indium zinc oxide (amorphous, 2 In per 1 Zn), In atom (bonded to 6 O; 3.79 Å from the defect) at an O vacancy (charge 0; the missing O was bonded to 3 In; nearest metals In at 1.7 Å, In at 2.1 Å, In at 3.4 Å, In at 3.6 Å and In at 3.8 Å)
functional: LAK on r2SCAN geometries
remark: such values missed their lab check, which had only other elements; a learned potential made the glass; it may ionize in a larger cell; the sign means little, as η is near 1
quadrupole coupling C_Q of ¹¹⁵In: -120 MHz

indium gallium oxide (amorphous, 2 In per 1 Ga), In atom (bonded to 6 O; 3.84 Å from the defect) at interstitial H (charge -1; as a hydroxyl; nearest metals In at 2.6 Å, In at 2.8 Å, In at 2.8 Å, In at 2.8 Å and Ga at 2.8 Å)
functional: r2SCAN meta-GGA
remark: such values missed their lab check, which had only other elements; a learned potential made the glass; metals trap two of the electrons, and in HSE06 such forms are almost never as stable as charge +1; includes a lasting rearrangement of the glass
quadrupole coupling C_Q of ¹¹⁵In: -282 MHz
field-gradient asymmetry η: 0.62